Calculated properties

Ag (Fm-3m), N migration by the interstitial mechanism / r²SCAN+rVV10 on rescaled r²SCAN geometries (remark: the same calculation in r2SCAN missed its lab check on diffusivities) / migration barrier for 3D diffusion without ZPE correction 0.67 eV / migration energy Em for three-dimensional diffusion including r2SCAN ZPE 0.66 eV
NbN (P-6m2), C migration by the interstitial mechanism, at rest C takes a site of N and pushes that atom out / PBEsol on rescaled r²SCAN geometries (remark: not checked against measurements) / migration barrier for 3D diffusion without ZPE correction 3.01 eV / migration energy Em for three-dimensional diffusion including r2SCAN ZPE 2.96 eV